First-principles data

[WC] TaVSi2Sb2 in P4mm, no. 99: mean density of states in a window of roughly ±0.4 eV centred on E_F = 0.306 states/eV per atom
[DFT (r2SCAN)] Mg6NiPtPd4 in I4/mmm, no. 139, -1.6% uniaxial strain along [001]: mean density of states in a window of roughly ±0.4 eV centred on E_F = 0.309 states/eV per atom, strain energy = 0.895 meV atom⁻¹, applied uniaxial stress (σ > 0 for tension) = -0.756 GPa
[AM05] Y3PSe2 in C2/m, no. 12: mean density of states in a window of roughly ±0.4 eV centred on E_F = 0.419 states/eV per atom
[SCAN] NiPdIn2 in P4/mmm, no. 123: mean density of states in a window of roughly ±0.4 eV centred on E_F = 0.411 states/eV per atom
[optB88-vdW] AlBiS2 in C2/c, no. 15: mean density of states in a window of roughly ±0.4 eV centred on E_F = 0.107 states/eV per atom, VRH shear modulus G = 24.94 GPa, Hill Young's modulus E_H = 66.77 GPa, VRH Poisson's ratio = 0.339, v_L (polycrystal) = 4.316 km s⁻¹, transverse elastic wave velocity in the polycrystal = 2.132 km s⁻¹
[DFT (r2SCAN)] Ba2Mg3CdGe4 in C222, no. 21: mean density of states in a window of roughly ±0.4 eV centred on E_F = 0.279 states/eV per atom, VRH shear modulus G = 37.65 GPa, Hill Young's modulus E_H = 90.03 GPa, highest zone-center phonon frequency of the computed cell = 272.9 cm⁻¹, mixing enthalpy with respect to I4/mmm BaMg2Ge2 and I4/mmm BaCd2Ge2 = -7.598 meV atom⁻¹, VRH Poisson's ratio = 0.195
[DFT-LDA] Mg2CdSc6Hg3 in Cmmm, no. 65: mean density of states in a window of roughly ±0.4 eV centred on E_F = 1.027 states/eV per atom
[hybrid DFT (HSE06)] PdPtZn10 in C2/m, no. 12: mean density of states in a window of roughly ±0.4 eV centred on E_F = 0.210 states/eV per atom, highest zone-center phonon frequency of the computed cell = 207.5 cm⁻¹
[DFT (r2SCAN)] Mg2Ni in C2/m, no. 12: mean density of states in a window of roughly ±0.4 eV centred on E_F = 0.471 states/eV per atom, highest zone-center phonon frequency of the computed cell = 312.9 cm⁻¹
[r2SCAN-L] WHf3Te8 in P-6m2, no. 187: mean density of states in a window of roughly ±0.4 eV centred on E_F = 0.288 states/eV per atom
[DFT (r2SCAN)] Ru3Pt in Pm-3m, no. 221: mean density of states in a window of roughly ±0.4 eV centred on E_F = 1.001 states/eV per atom, VRH shear modulus G = 201.1 GPa, Hill Young's modulus E_H = 499.7 GPa, highest zone-center phonon frequency of the computed cell = 183.9 cm⁻¹, VRH Poisson's ratio = 0.243, v_L (polycrystal) = 6.320 km s⁻¹
[DFT (PBEsol)] TiVNb2O8 in Immm, no. 71: mean density of states in a window of roughly ±0.4 eV centred on E_F = 0.467 states/eV per atom, spin polarization near the Fermi level = 48.96 %, VRH shear modulus G = 99.74 GPa, Hill Young's modulus E_H = 261.3 GPa, highest zone-center phonon frequency of the computed cell = 690.2 cm⁻¹, largest atomic spin magnetic moment = 1.412 μ_B
[BLYP] Sc3Hf2AlRh6 in Immm, no. 71: mean density of states in a window of roughly ±0.4 eV centred on E_F = 0.595 states/eV per atom
[DFT (r2SCAN)] Y6ZnHg3In2 in I4mm, no. 107: mean density of states in a window of roughly ±0.4 eV centred on E_F = 0.695 states/eV per atom, highest zone-center phonon frequency of the computed cell = 172.0 cm⁻¹, mixing enthalpy with respect to P4/mmm Y3Zn2In and P4/mmm Y3Hg2In = 5.444 meV atom⁻¹
[hybrid DFT (HSE06)] V10CuAg in C2/m, no. 12: mean density of states in a window of roughly ±0.4 eV centred on E_F = 0.647 states/eV per atom, VRH shear modulus G = 55.67 GPa, Hill Young's modulus E_H = 151.8 GPa, highest zone-center phonon frequency of the computed cell = 317.7 cm⁻¹, VRH Poisson's ratio = 0.363, v_L (polycrystal) = 6.062 km s⁻¹
[mBEEF] Y3GeSe2 in C2/m, no. 12: mean density of states in a window of roughly ±0.4 eV centred on E_F = 0.298 states/eV per atom